DFT results

At the r2SCAN level, the point defect Ti_Ta (site 2 of 2) in tetragonal Ta₄NbIr₅ (space group P4/mmm, No. 123) (1 in 16) shows an electronic density of states near the Fermi level (within about 0.4 eV) of 0.746 states/eV per atom.
At the PBEsol level, orthorhombic Pt₃Ir₂Co (space group Cmmm, No. 65) shows an electronic density of states near the Fermi level (within about 0.4 eV) of 1.367 states/eV per atom, a spin polarization near the Fermi level of -8.16 % and a largest on-site spin moment of 1.868 μB.
According to LDA, Te substituting for S (site 4 of 4) in K4PdP2S8 (space group P-1) (1 in 16) (remark: doubtful: it includes the strain energy of another functional's geometry) has a substitution energy E_sub of 1.04 eV.
According to HSEsol, the (100) surface of RbSnCl3 (space group P21/m) (11.0 Å film) has a calculated lowest direct band-gap energy E_dir of 4.282 eV.
According to r2SCAN, the point defect Na_Ba in rhombohedral BaTiO₃ (1 in 9) has a largest on-site spin moment of 0.046 μB.
At the PBEsol+U level, the point defect Znᵢ⁰ in rhombohedral Hg₂Zn₃S₃Se₂ (space group R3m, No. 160) (40-atom cell) shows a net magnetic moment of the simulation cell (spin only) of 0.000 μB and a largest on-site spin moment of 0.000 μB.
According to PBEsol, the point defect V_N⁰ (site 1 of 2) in trigonal Nb₈CN₃ (space group P3̄m1, No. 164) (48-atom cell, from the pure elements) has a formation energy of 3.62 eV.
According to HSE06, orthorhombic WRu₆Al₅(010) surface (space group Cmmm, No. 65) (12.7 Å film) has a calculated bandgap energy of 0.00 eV.
According to r2SCAN, the point defect Ta_Pt⁰ in tetragonal Ta₄Pt (space group I4/m, No. 87) (25-atom cell) has an electronic density of states near the Fermi level (within about 0.4 eV) of 0.738 states/eV per atom.
According to HSE06, the (001) surface of YWN2 (space group Pnma) (10.4 Å film) has a calculated bandgap energy of 0.00 eV.
At the PBEsol level, tetragonal Co₄Cu(100) surface (space group I4/m, No. 87) (8.2 Å film) shows an electronic density of states near the Fermi level (within about 0.2 eV) of 1.162 states/eV per atom, a spin polarization near the Fermi level of -72.21 % and a largest on-site spin moment of 1.941 μB.
According to SevenNet-0 (machine-learned potential), tetragonal Ti₂MoGe₂ (space group P4/mbm, No. 127) has a formation energy of -0.66 eV per atom.
According to HSE06, the point defect Zr_Hf⁰ in monoclinic HfZrAs₂S₂ (space group C2, No. 5) (30-atom cell) has an electronic density of states near the Fermi level (within about 0.4 eV) of 0.131 states/eV per atom.
At the HSE06 level, perovskite NaCoF₃(100) surface (11.2 Å film) (remark: not the ground state) shows a mean nearest-neighbor separation of 2.045 Å, a slab thickness between the outermost nuclei of 10.39 Å and a minimum nearest-neighbour distance of 1.911 Å.
According to SevenNet-l3i5 (machine-learned potential), orthorhombic Sr₄TiRuO₈ (space group Cmmm, No. 65) has a transverse wave speed c_T in a polycrystalline solid of 3.390 km s⁻¹ and a Θ_D (elastic) of 466.6 K.
According to PET-MAD-S 1.6 (machine-learned potential), monoclinic Ba₅SnS₆ (space group C2/m, No. 12) has a formation energy of -2.11 eV per atom.